Compound	Case	Method	Remark	Result
Si(100)-(2×1) slab fully H-capped at the dimers, one H per dimer atom	etch step Br2(g) → Br (on its neighbour Si) + Br (on the site's own Si), with the surface's Si-Si parted (the first reaction of Br2 near the Si-Si back bond of (*Si)2(*SiH)SiH), 1.18 nm² supercell	HSE06-D3(BJ)//r²SCAN+rVV10	not checked against measurements	E_ads before reaction (negative = bound) -0.43 eV; reaction energy referenced to the separated reactants -2.76 eV
α-cristobalite SiO2(101) with single silanols (one OH per surface Si) at 4.9 per nm²	reaction O-TaCl4* + Si2H6 → O-TaHCl3* + SiH2(SiH3)Cl (ligand swap with a co-reactant; following O-H* + TaCl5 → O-TaCl4* + HCl; the grafted Ta is bonded to one O and one OH of the surface), 1.63 nm² supercell	rev-vdW-DF2//r²SCAN+rVV10	not checked against measurements	E_ads before reaction (negative = bound) -0.45 eV; energy of reaction between isolated reactants and isolated products 0.63 eV; reaction energy from separated reactants to separated products, best site found 0.50 eV; reaction energy from separated reactants to adsorbed products, before desorption 0.25 eV; product desorption energy 0.38 eV